Simulation summary

Task: estimate the vdW-DF-cx result for the W<sub>Hf</sub> defect (13-fold site) in Ru<sub>2</sub>TaHf<sub>3</sub> (P4/mmm) (sublattice concentration 1/12).
Answer: density of electronic states g(E) within roughly 0.4 eV on either side of the Fermi level 0.626 states/eV per atom

Task: estimate the r2SCAN meta-GGA result for a neutral S interstitial in In5Te2SeS2 (C2/m) (30-atom cell).
Answer: density of electronic states g(E) within roughly 0.4 eV on either side of the Fermi level 0.317 states/eV per atom

Task: estimate the MS0 result for the Pd<sub>Ir</sub> defect in NiIrSr<sub>2</sub> (R3m) (sublattice concentration 1/7).
Answer: density of electronic states g(E) within roughly 0.4 eV on either side of the Fermi level 1.035 states/eV per atom

Task: estimate the BEEF-vdW result for Zr<sub>2</sub>Hf<sub>3</sub>InN<sub>4</sub> (Cm).
Answer: density of electronic states g(E) within roughly 0.4 eV on either side of the Fermi level 0.511 states/eV per atom and enthalpy of mixing ΔH<sub>mix</sub> from the C2/m end members InHf<sub>5</sub>N<sub>4</sub> and InZr<sub>5</sub>N<sub>4</sub> -7.065 meV/atom

Q: What does DFT (PBEsol) give for La3Au2 (Fmmm)?
A: The density of electronic states g(E) within roughly 0.4 eV on either side of the Fermi level is 1.013 states/eV per atom, the modulus of rigidity (Hill average) is 20.75 GPa, the Hill-averaged Young's modulus is 54.82 GPa, the Poisson's ratio from the Hill-averaged bulk and shear moduli is 0.321, the longitudinal wave velocity of the polycrystalline aggregate is 2.799 km/s and the transverse sound velocity v<sub>t</sub> of the polycrystalline aggregate is 1.438 km/s.

Q: What does r2SCAN meta-GGA give for the Hf<sub>In</sub><sup>0</sup> defect in InHfSc<sub>2</sub>C (P4/mmm) (cell size N<sub>atoms</sub> = 30)?
A: The density of electronic states g(E) within roughly 0.4 eV on either side of the Fermi level is 0.481 states/eV per atom.

Task: estimate the r2SCAN+D3(BJ)-ATM result for the O<sub>i</sub><sup>0</sup> defect in AlSr (Cmcm) (cell size N<sub>atoms</sub> = 32).
Answer: density of electronic states g(E) within roughly 0.4 eV on either side of the Fermi level 0.628 states/eV per atom

Q: What does r2SCAN+D3(BJ) give for TaWSSe3 (P-3m1)?
A: The density of electronic states g(E) within roughly 0.4 eV on either side of the Fermi level is 0.321 states/eV per atom.

Q: What does r2SCAN meta-GGA give for CuAg<sub>5</sub> (Amm2)?
A: The density of electronic states g(E) within roughly 0.4 eV on either side of the Fermi level is 0.271 states/eV per atom.

Task: estimate the HSE06 hybrid DFT result for Pd<sub>2</sub>Mo (I4/mmm).
Answer: density of electronic states g(E) within roughly 0.4 eV on either side of the Fermi level 0.579 states/eV per atom

Q: What does HSE06 hybrid DFT give for Cu substituting for Pt (4-fold site) in Y2Pt3AuAl4 (P-4m2) (1 in 12)?
A: The density of electronic states g(E) within roughly 0.4 eV on either side of the Fermi level is 0.474 states/eV per atom.

Task: estimate the rMS-RPBEl result for the V<sub>Al</sub><sup>0</sup> defect (site 4 of 5) in Al<sub>7</sub>Sr<sub>2</sub>Si (P-4m2) (cell size N<sub>atoms</sub> = 40).
Answer: density of electronic states g(E) within roughly 0.4 eV on either side of the Fermi level 0.296 states/eV per atom

Task: estimate the r2SCAN+rVV10 result for Ag substituting for Mg in SrMgAl4 (P-3m1) (1 in 9) (remark: doubtful).
Answer: density of electronic states g(E) within roughly 0.4 eV on either side of the Fermi level 0.456 states/eV per atom

Q: What does HSE06 hybrid DFT give for Ge<sub>5</sub>Si<sub>2</sub>C (Pm)?
A: The density of electronic states g(E) within roughly 0.4 eV on either side of the Fermi level is 0.051 states/eV per atom.

Q: What does r2SCAN meta-GGA give for Ti substituting for Al (site 1 of 2) in D022 TaAl3 (I4/mmm) (2.08% Ti)?
A: The density of electronic states g(E) within roughly 0.4 eV on either side of the Fermi level is 0.197 states/eV per atom.

Task: estimate the DFT (PBEsol) result for Ta4W5 (I4/mmm).
Answer: density of electronic states g(E) within roughly 0.4 eV on either side of the Fermi level 0.651 states/eV per atom

Q: What does DFT (PBEsol) give for SnAg<sub>8</sub> (I4/mmm) (remark: doubtful)?
A: The density of electronic states g(E) within roughly 0.4 eV on either side of the Fermi level is 0.264 states/eV per atom.

Q: What does DFT (PBEsol) give for the Fe<sub>Al</sub> defect (site 1 of 3) in Al<sub>3</sub>NiPt<sub>2</sub> (P-4m2) (sublattice concentration 1/12)?
A: The density of electronic states g(E) within roughly 0.4 eV on either side of the Fermi level is 0.566 states/eV per atom, the spin polarisation of the electronic states near the Fermi level is -10.31 %, the total spin moment per cell is 3.524 μ_B and the largest atomic spin magnetic moment is 3.050 μ_B.

Task: estimate the DFT (PBEsol) result for the Sc<sub>Pt</sub> defect (10-fold site) in Pt<sub>3</sub>Ge<sub>2</sub> (Cmcm) (sublattice concentration 1/18).
Answer: density of electronic states g(E) within roughly 0.4 eV on either side of the Fermi level 0.362 states/eV per atom

Q: What does HISS give for the Ir<sub>Ca</sub><sup>0</sup> defect (15-fold site) in Ir<sub>2</sub>Ca<sub>3</sub>Si<sub>4</sub> (C2/m) (cell size N<sub>atoms</sub> = 27)?
A: The density of electronic states g(E) within roughly 0.4 eV on either side of the Fermi level is 0.280 states/eV per atom.

Task: estimate the r2SCAN meta-GGA result for Mg4Au3Ge (C2/m).
Answer: density of electronic states g(E) within roughly 0.4 eV on either side of the Fermi level 0.265 states/eV per atom

Q: What does DFT-LDA give for the V<sub>Cu</sub><sup>0</sup> defect in ZnCuNiZr (F-43m) (cell size N<sub>atoms</sub> = 32)?
A: The density of electronic states g(E) within roughly 0.4 eV on either side of the Fermi level is 0.741 states/eV per atom.

Q: What does HSE06 hybrid DFT give for the V<sub>Si</sub><sup>0</sup> defect (6-fold site) in RhLaSi<sub>2</sub> (P2<sub>1</sub>/m) (cell size N<sub>atoms</sub> = 32)?
A: The density of electronic states g(E) within roughly 0.4 eV on either side of the Fermi level is 0.330 states/eV per atom.

Task: estimate the r2SCAN+D3(BJ) result for the V<sub>P</sub><sup>0</sup> defect in HgP<sub>2</sub> (P-3m1) (cell size N<sub>atoms</sub> = 27).
Answer: density of electronic states g(E) within roughly 0.4 eV on either side of the Fermi level 0.169 states/eV per atom